Calculated properties

## gallium nitride [P6_3mc], wurtzite structure, in biaxial tension in (10-10), equal strains in the plane, free along its normal
PBEsol results
remark: not checked against measurements; in r2SCAN an instability sets in before the peak
ideal biaxial strength (first peak of the true stress): 32.1 GPa
engineering biaxial strain at the peak stress: 16 %

## Hacac adsorbed on Si-terminated PtSi(011) (axes b < a < c), Hacac: acetylacetone (enol)
rev-vdW-DF2 results
zero-point energy change on adsorption: 0.03 eV
net Bader charge on the adsorbate: -1.25 e
work function change on adsorption (one adsorbate per 1.58 nm²): -0.26 eV
highest harmonic wavenumber of the adsorbate: 3582 cm-1

## the reaction cyclo[CCHCHCCHCH]* → CHCHCCHCHC* on W(110)
RPBE//rev-vdW-DF2 results
remark: not checked against measurements
reaction energy (each species adsorbed separately): -1.43 eV

## HCl adsorbed on amorphous SiO2 with 4.1 OH per nm², coverage 0.69 per nm², intact
rev-vdW-DF2//r2SCAN+rVV10 results
remark: the same calculation in r2SCAN+rVV10 missed its lab check; one small patch, and a learned potential made the glass; the surface is metastable, as it has a lower form
adsorption energy (negative if bound): -0.47 eV

## reaction Rh(CH2CHCHCH2)(Cp)* + H* → Rh(CH2CHCHCH2)* + CpH* on Rh(211)
RPBE//rev-vdW-DF2 results
remark: this method puts whole depositions too far uphill
reaction energy (each species adsorbed separately): -1.39 eV

## neutral N atom interacting with a neutral Os atom in vacuum, lowest electronic state found, classical scattering by the repulsive part of the potential, by centre-of-mass energy
scalar-relativistic LDA results
remark: not checked against measurements
momentum-transfer cross section (at 100 eV): 2.57 Å²
momentum-transfer cross section (at 300 eV): 1.65 Å²
momentum-transfer cross section (at 1000 eV): 0.868 Å²
momentum-transfer cross section (at 3000 eV): 0.417 Å²

## gaseous tetraethoxysilane (Si(OEt)4), O atom (bonded to C and Si; one of 4 alike), isolated molecule
r2SCAN+rVV10 results
bond length O-C: 1.43 Å
bond length O-Si: 1.63 Å

## Al substituting for Co at the coincidence interface of Si-terminated CoSi2(111) with β-Si3N4(0001), one solute atom per 0.49 nm², matched at 4:1 surface cells, rotated by 0°, Si3N4 strained by -1.2% and -1.2%
PBEsol results
remark: not checked against measurements; an idealized interface, with no sites tried inside the Si3N4
segregation energy from a substitutional site in bulk CoSi2 (negative if bound) (most stable site): -1.17 eV

## nickel monoaluminide [Pm-3m], in compression along [100], other stresses relaxed
r2SCAN results
remark: past the first instability in r2SCAN
strain energy (at 24% compressive strain): 857.8 meV/atom
strain energy (at 26% compressive strain): 1120.7 meV/atom
strain energy (at 28% compressive strain): 1439.6 meV/atom
strain energy (at 30% compressive strain): 1820.8 meV/atom

## COOH adsorbed on Ru(0001) precovered with 1.3 (Cp) per nm², 1.59 nm² cell
rev-vdW-DF2 results
net Bader charge on the adsorbate: -0.48 e
work function change on adsorption: 0.14 eV
highest harmonic wavenumber of the adsorbate: 3512 cm-1

## rhombohedral yttrium oxyfluoride [R-3m], H substituting for F
HSE06 results
distance from the H atom to its nearest neighbour, O (charge +2): 0.97 Å
displacement of the H atom from the lattice site (charge +2): 2.00 Å
distance from the H atom to its nearest neighbour, Y (charge -1): 2.34 Å
displacement of the H atom from the lattice site (charge -1): 0.05 Å
distance from the H atom to its nearest neighbour, Y (charge -2): 2.30 Å
displacement of the H atom from the lattice site (charge -2): 0.05 Å

## gaseous GaCl3(CO)⁻, doublet, anion of: carbonyltrichlorogallium
ωB97X-D3(BJ) results
Hirshfeld charge on the Ga atom: 0.35 e
Hirshfeld charge on each Cl atom: -0.34 e
Hirshfeld charge on the carbonyl ligand: -0.34 e
Hirshfeld spin population on the Ga atom: 0.16
Hirshfeld spin population on each Cl atom: 0.02
Hirshfeld spin population on the carbonyl ligand: 0.76